[r²SCAN+rVV10] non-crystalline SiO2 with fluorine at an areal density of 4.1 atoms/nm², band of the symmetric Si-F stretch of F bonded to Si (one mode per cell), 1.5 nm² surface cell (remark: one small patch, and a learned potential made the glass): avg. bond length (stretching bonds) = 1.576 Å, Cartesian spring constant between the bonded atoms along the internuclear axis = 31.8 eV/Å², contribution of the assigned motion to the band = 72 %
[r²SCAN ΔSCF on r²SCAN+rVV10 geometries] O-covered Mo(110) (0.50 ML, threefold sites, 2×1), F atom (bonded to 3 Mo of the surface) of reacted SiF4 (split into F3Si (on O) and F (on Mo)), coverage 0.89 × 10¹⁴ cm⁻² (remark: its lab check passed, but had no case like this; other products may be lower): binding energy of the F 1s photoemission line (zero at the Fermi level, calibrated using one measured line) = 684.37 eV
[rev-vdW-DF2] reaction Ru(C2H5)Cp(CO)2* → Ru(cyclo[CCHCHCHCH])(C2H5)(CO)2* + H* on Ru(0001) (remark: this method missed its lab check): Ea from the adsorbed reactant = 0.19 eV, transition-state energy referenced to the vapor-phase reactant = -2.62 eV
[rev-vdW-DF2] surface reaction CH3OH_ads → CH3O_ads + H_ads on TiN(100), N/Ti termination (remark: this method missed its lab check): Ea from the adsorbed reactant = 0.39 eV, transition-state energy referenced to the vapor-phase reactant = -0.34 eV
[DFT (r2SCAN)] amorphous Ga-Zn-O with Ga:Zn = 1:5, O atom (bonded to 1 Ga and 2 Zn; 3.71 Å from the defect) at an O vacancy (charge 0; the missing O was bonded to 4 Zn; nearest metals Zn at 1.5 Å, Zn at 1.6 Å, Zn at 2.3 Å, Zn at 2.4 Å and Zn at 3.6 Å) (remark: such values missed their lab check; a learned potential made the glass): ¹⁷O QCC (C_Q) = 4.64 MHz, electric field gradient asymmetry parameter = 0.68
[ωB97M-V/SMD//B3LYP-D4] the first transition state in the aqueous cleavage of the B-N bond of B(NH2)(OH)-NHB(NH2)2 (a cluster model of boron nitride) by OH⁻, 3 further explicit waters, etchant at 1 mol/L, associative path; at this point: B-O forms: Wiberg bond index (WBI) for the B-N bond to the departing group = 0.92, IAO partial charge of the central B = 0.79 e, IAO atomic charge on the departing N atom = -0.85 e, WBI(B–O, forming) = 0.28
[DFT (r2SCAN)] low-density amorphous InGaZnO4 (5.24 g/cm³), O atom (bonded to 1 In, 1 Ga and 1 Zn; 3.28 Å from the defect) at interstitial H (charge -1; as H on metal; nearest metals In at 1.8 Å, Zn at 2.7 Å, Zn at 2.7 Å, Ga at 2.9 Å and Ga at 3.3 Å) (remark: not checked against measurements; a learned potential made the glass; usually not the lowest form at this charge; without the cell's charged background, about 0.2 eV higher per unit of positive charge; with the core hole its sign may differ): initial-state ΔBE(O 1s) vs. the O mean in the defect-free film = -0.33 eV, initial-state oxygen 1s core-electron binding energy minus that of the same atom without the defect = -0.21 eV
[r²SCAN ΔSCF on r²SCAN+rVV10 geometries] W(110) (clean surface), O atom (bonded to C, and to 2 W of the surface; one of 2 alike) of intact adsorbed tricarbonyl(2,3-dimethylbutadiene)ruthenium, coverage 0.88 × 10¹⁴ cm⁻² (remark: not checked against measurements; at best metastable, as a reacted form is lower): shift in oxygen 1s binding energy, after addition of the substrate's work function before adsorption, from that of oxygen bonded to carbon in Ru(dmbd)(CO)3 vapour = -2.85 eV, initial-state part of the O 1s shift (relative to O bonded to C in gaseous Ru(dmbd)(CO)3, after adding the adsorbate-free surface's work function) = 0.20 eV, final-state (screening) part of the O 1s shift (relative to O bonded to C in gaseous Ru(dmbd)(CO)3, after adding the adsorbate-free surface's work function) = -3.05 eV
[DFT-PBEsol] Ge(100)-(2×1), with one OH and one H on each dimer, and every OH on the same side of the row, band of the antisymmetric Hf-N stretch of N bonded to two C and Hf (mixed with the rock of CH3 bonded to N; one mode per cell) at the reacting site after the step O-H* + Hf(NMe2)4 → O-Hf(NMe2)3* + HNMe2, 1.3 nm² cell (remark: the product may have lower forms): harmonic frequency = 528 cm-1
[HSE06 ΔSCF on r²SCAN+rVV10 geometries] hydroxylated α-Al2O3(0001) surface with 15.3 bridging OH groups per nm², surface O atom (bonded to H and 2 Al, and to Hf of the adsorbate; donating an H bond to O; level with the adsorbate-free surface's top heavy atom) beside the adsorbed product of the step O-H* + O-HfCl3* → (O)2HfCl2* + HCl (earlier: HfCl4 binds at O-H and loses Cl as HCl), coverage 0.73 × 10¹⁴ cm⁻² (remark: its lab check passed, but had no case like this; the product may have lower forms): O 1s binding energy (referenced to the vacuum level of the adsorbate-free surface, calibrated to one measured line) = 535.61 eV, O 1s BE shift from the substrate signal = 1.45 eV
[ωB97M-V//ωB97X-D3(BJ)] gas-phase dissociation RhCp(CO)(SMe2)⁺ → RhCp(CO) + Me2S⁺ (remark: not checked against measurements; a ground state's spin is unsure): ΔE_diss(0 K) = 3.92 eV
[transition-state theory on optB88-vdW//r²SCAN+rVV10] amorphous Ta2O5 with 4.7 OH per nm², reaction [C4H9S]* + HfCl4 → Cl* + [C4H9S]HfCl3* at a full inhibitor layer of butanethiol (bound by BuSH + OH* → C4H9S* + H2O; 3.1 per nm²), less one molecule per cell,, 1.27 nm² cell, gas at 10 Pa (remark: not checked against measurements; an unconfirmed saddle; one patch of a glass that a learned potential made; the product can fall back, so it assumes a further step that takes 1 s; the slab has a lower form; with estimated vibrations): log10 of the net rate per site in s⁻¹ at 150 °C, for this reaction in the absence of competing ones = -0.4, log10 of the net rate per site in s⁻¹ at 250 °C, for this reaction in the absence of competing ones = -0.3, log10 of the net rate per site in s⁻¹ at 350 °C, for this reaction in the absence of competing ones = -0.3
[r²SCAN+rVV10] hydroxylated bixbyite In2O3(111), with 3.4 bridging OH per nm², reaction O-H* + Sn(NMe2)4 → O-Sn(NMe2)3* + HNMe2 (first ligand exchange), 1.78 nm² cell: difference in zero-point energy between the transition state and the adsorbed state = -0.10 eV, ZPE(TS) − ZPE(separated reactants) = -0.07 eV, zero-point vibrational energy (ZPVE) correction to the adsorption energy of the reactant before it reacts = 0.03 eV, zero-point vibrational energy (ZPVE) correction to the reaction energy between separated reactants and separated products = 0.03 eV
[RPBE//r²SCAN+rVV10] Si(100)-2×1 fully terminated by H–Si–Si–H dimers, reaction Si-H* + AlMe2Cl → Si-AlMeCl* + CH4 (ligand exchange on a hydrogen-ended surface), cell area 1.18 nm² (remark: not checked against measurements): E_act (adsorbed reactants → TS) = 1.16 eV, transition-state energy relative to the separated reactants = 1.35 eV, reverse barrier height measured from the adsorbed product state = 1.49 eV, overall barrier for reaction and desorption, taken as the largest uphill energy difference from any earlier to any later state = 1.35 eV
[DFT-PBEsol] fcc iridium in Fm-3m, substitutional Ru (remark: this method missed its lab check): principal value of the isotropic elastic dipole tensor, P (positive = expansive) = -1.8 eV
[DFT (r2SCAN)] rock salt Al0.75Sc0.25N with Zn on 12.5% of the cation sites and compensating vacancies on 4.17% of the N sites, stress-free, one quasi-random Al30Sc12Zn6N46 cell (remark: not checked against measurements): a-axis lattice parameter = 4.213 Å